First-principles data

1. AlBN2 (P-6m2), at 1 GPa: GW (G0W0@LDA) calculated band gap 3.64 eV